Calculated properties

When the gas-phase dissociative ionization e⁻ + Ge(OH)(dmap) → Ge(dmap) + OH⁺ + 2 e⁻ (dmap: 1-dimethylamino-2-propoxo) is calculated with B2GP-PLYP-D3(BJ)//ωB97X-D3(BJ) (remark: not checked against measurements), the minimum energy thermochemically required for the reaction at 0 K is 17.33 eV.
When the gas-phase ion-pair formation e⁻ + SiHClBr2 → SiHBr2⁺ + Cl⁻ + e⁻ is calculated with B2GP-PLYP-D3(BJ)//ωB97X-D3(BJ) (remark: not checked against measurements), the minimum energy thermochemically required for the reaction at 0 K is 8.62 eV.
We ran PBE0-D3(BJ)//ωB97X-D3(BJ) on the gas-phase dissociative ionization e⁻ + C5F12 → CF3CFCF2CF2CF3 + F⁺ + 2 e⁻ (parent molecule: perfluoropentane) and found that its minimum energy thermochemically required for the reaction at 0 K is 22.13 eV.
When the gas-phase ion-pair formation e⁻ + HfCl2(NEt2) → HfCl(NEt2)⁺ (rearranged) + Cl⁻ + e⁻ is calculated with B2GP-PLYP-D3(BJ)//ωB97X-D3(BJ) (remark: not checked against measurements), the minimum energy thermochemically required for the reaction at 0 K is 7.75 eV.
When dissociative electron attachment to gas-phase SnCl(OH) producing SnCl⁻ and OH is calculated with r²SCAN-D4//ωB97X-D3(BJ) (remark: not checked against measurements), the minimum energy thermochemically required for the reaction at 0 K is 2.51 eV.
When the gas-phase dissociative ionization e⁻ + V(OMe)4 → V(OMe)3 + OCH3⁺ (rearranged) + 2 e⁻ is calculated with B2GP-PLYP-D3(BJ)//ωB97X-D3(BJ) (remark: not checked against measurements), the minimum energy thermochemically required for the reaction at 0 K is 10.89 eV.
We ran r²SCAN-D4//ωB97X-D3(BJ) on the gas-phase EI fragmentation pathway IrCl(CO)₂ + e⁻ → Ir(CO)₂ + Cl⁺ + 2e⁻ (remark: not checked against measurements) and found that its minimum energy thermochemically required for the reaction at 0 K is 17.21 eV.
We ran B2GP-PLYP-D3(BJ)//ωB97X-D3(BJ) on dissociative electron ionisation of an isolated BHCl molecule into BCl⁺, atomic hydrogen and 2 outgoing electrons (remark: not checked against measurements) and found that its minimum energy thermochemically required for the reaction at 0 K is 12.50 eV.
When the gas-phase dissociative ionization e⁻ + NiOCl → NiO⁺ + Cl + 2 e⁻ is calculated with PBE0-D3(BJ)//ωB97X-D3(BJ) (remark: not checked against measurements), the minimum energy thermochemically required for the reaction at 0 K is 12.76 eV.
We ran PBE0-D3(BJ)//ωB97X-D3(BJ) on the H-loss channel forming GeH₂⁻ in DEA to gaseous GeH₃ (remark: not checked against measurements) and found that its minimum energy thermochemically required for the reaction at 0 K is 1.29 eV.
We ran r²SCAN-D4//ωB97X-D3(BJ) on the gas-phase dissociative ionization e⁻ + ZrF4(OMe2) → ZrF3(OMe2) + F⁺ + 2 e⁻ (remark: not checked against measurements) and found that its minimum energy thermochemically required for the reaction at 0 K is 24.28 eV.
When the dissociative attachment process e + WCl₃ → Cl⁻ + WCl₂ in the gas phase is calculated with CCSD(T)//ωB97X-D3(BJ) (remark: not checked against measurements; a ground state's spin is unsure), the minimum energy thermochemically required for the reaction at 0 K is 0.85 eV.
We ran r²SCAN-D4//ωB97X-D3(BJ) on the O-loss channel forming RuCl₂⁻ in DEA to gaseous RuOCl₂ (remark: not checked against measurements; a ground state's spin is unsure) and found that its minimum energy thermochemically required for the reaction at 0 K is 2.13 eV.
When the gas-phase dissociative ionization e⁻ + SiMe2(SiH3) → SiMe2 + SiH3⁺ + 2 e⁻ is calculated with B2GP-PLYP-D3(BJ)//ωB97X-D3(BJ) (remark: not checked against measurements), the minimum energy thermochemically required for the reaction at 0 K is 10.33 eV.
When dissociative electron attachment to gas-phase SiH₃OO producing O₂⁻ and SiH₃ (parent molecule: silylperoxyl radical) is calculated with ωB97M-V//ωB97X-D3(BJ) (remark: not checked against measurements), the minimum energy thermochemically required for the reaction at 0 K is 1.74 eV.
We ran B2GP-PLYP-D3(BJ)//ωB97X-D3(BJ) on the gas-phase dissociative ionization e⁻ + ZnCl(NMe2) → ZnCl⁺ + NMe2 + 2 e⁻ (remark: not checked against measurements) and found that its minimum energy thermochemically required for the reaction at 0 K is 11.77 eV.
When the gas-phase dissociative electron attachment e⁻ + RhCp(C4H6) → Rh(C4H6)⁻ + Cp (ligand: butadiene) is calculated with ωB97M-V//ωB97X-D3(BJ) (remark: not checked against measurements; a ground state's spin is unsure), the minimum energy thermochemically required for the reaction at 0 K is 3.86 eV.
When the gas-phase EI fragmentation pathway Mo(SiH₃)F₅ + e⁻ → Mo(SiH₃)F₄ + F⁺ + 2e⁻ is calculated with ωB97M-V//ωB97X-D3(BJ) (remark: not checked against measurements), the minimum energy thermochemically required for the reaction at 0 K is 20.91 eV.
We ran r²SCAN-D4//ωB97X-D3(BJ) on the Li⁺ + O₂CH + 2e⁻ product channel in the electron ionization of gas-phase Li(O₂CH) (remark: not checked against measurements) and found that its minimum energy thermochemically required for the reaction at 0 K is 10.35 eV.
We ran r²SCAN-D4//ωB97X-D3(BJ) on the gas-phase dissociative ionization e⁻ + TeMe2 → TeMe + CH3⁺ + 2 e⁻ (remark: not checked against measurements) and found that its minimum energy thermochemically required for the reaction at 0 K is 12.17 eV.
We ran ωB97M-V//ωB97X-D3(BJ) on the gas-phase dissociative ionization e⁻ + TiF2(NMe2)2 → TiF2(NMe2)⁺ + NMe2 + 2 e⁻ (remark: not checked against measurements) and found that its minimum energy thermochemically required for the reaction at 0 K is 10.60 eV.
We ran r²SCAN-D4//ωB97X-D3(BJ) on the gas-phase dissociative electron attachment e⁻ + RuCpCl(CO)2 → RuCp(CO)2⁻ + Cl (remark: not checked against measurements) and found that its minimum energy thermochemically required for the reaction at 0 K is 1.46 eV.
We ran r²SCAN-D4//ωB97X-D3(BJ) on the gas-phase dissociative ionization e⁻ + InEtCl2 → InEtCl⁺ + Cl + 2 e⁻ (remark: not checked against measurements) and found that its minimum energy thermochemically required for the reaction at 0 K is 10.74 eV.
When the gas-phase EI fragmentation pathway MoF₃Cl₃ + e⁻ → MoF₂Cl₃ + F⁺ + 2e⁻ is calculated with PBE0-D3(BJ)//ωB97X-D3(BJ) (remark: not checked against measurements), the minimum energy thermochemically required for the reaction at 0 K is 20.34 eV.